ordered PtGe0.75Si0.25 in Pm by r²SCAN (remark: metallic, and in good metals electrons carry most of the heat) => bulk-to-shear modulus ratio 2.57, longitudinal sound velocity vL 4.33 km s⁻¹, transverse sound velocity 2.19 km s⁻¹, vm 2.46 km s⁻¹, Debye temperature 290 K, minimum lattice contribution to the thermal conductivity 0.76 W/(m·K)
Ag2GaSbTe4 in Fmm2 by r2SCAN+rVV10 => bulk-to-shear modulus ratio 2.97, longitudinal sound velocity vL 2.91 km s⁻¹, transverse sound velocity 1.40 km s⁻¹, vm 1.58 km s⁻¹, Debye temperature 149 K, minimum lattice contribution to the thermal conductivity 0.32 W/(m·K)
GaMgPdY in F-43m by r²SCAN (remark: metallic, and in good metals electrons carry most of the heat) => bulk-to-shear modulus ratio 3.29, longitudinal sound velocity vL 4.32 km s⁻¹, transverse sound velocity 2.01 km s⁻¹, vm 2.26 km s⁻¹, Debye temperature 250 K, minimum lattice contribution to the thermal conductivity 0.64 W/(m·K)
Ti3Ga3Al2 in Pmmm by r²SCAN (remark: metallic, and in good metals electrons carry most of the heat) => bulk-to-shear modulus ratio 1.46, longitudinal sound velocity vL 6.46 km s⁻¹, transverse sound velocity 3.87 km s⁻¹, vm 4.28 km s⁻¹, Debye temperature 511 K, minimum lattice contribution to the thermal conductivity 1.3 W/(m·K)